{"formula": "hollandite-type manganese dioxide", "xc": "DFT-r2SCAN", "remark": "not the ground state", "density ρ [g/cc]": 4.276, "mean nearest-neighbour distance [Å]": 1.888, "unit-cell edge length a [Å]": 9.725, "lattice constant c [Å]": 2.856, "average distance from the Mn site to its 6 nearest neighbors [Å]": 1.893, "expt.": "density = 4230 kg/m³ (cryptomelane, α), a = 9.815, c = 2.847 Å (cryptomelane, α)"}
{"formula": "KBe2BO3F2", "sg": "R32", "case": "starting from the C2 structure", "xc": "DFT-r2SCAN", "density ρ [g/cc]": 2.448, "mean nearest-neighbour distance [Å]": 1.591, "unit-cell edge length a [Å]": 4.431, "lattice constant c [Å]": 18.43, "minimum nearest-neighbour distance for Be [Å]": 1.523, "expt.": "density = 2.41 g/cm³ (single crystal), a = 4.427, c = 18.744 Å"}
{"formula": "Ni3Cu", "sg": "Pmm2", "xc": "DFT-PBEsol", "density ρ [g/cc]": 9.374, "mean nearest-neighbour distance [Å]": 2.448, "unit-cell edge length a [Å]": 2.453, "cell length b [Å]": 4.047, "lattice constant c [Å]": 4.275, "average distance from the Cu site to its 12 nearest neighbors [Å]": 2.469}
{"formula": "KNaCeCl6", "sg": "Cm", "xc": "DFT-PBEsol", "density ρ [g/cc]": 2.570, "mean nearest-neighbour distance [Å]": 2.674, "unit-cell edge length a [Å]": 12.31, "cell length b [Å]": 7.324, "lattice constant c [Å]": 7.088, "conventional-cell β [degrees]": 123.0}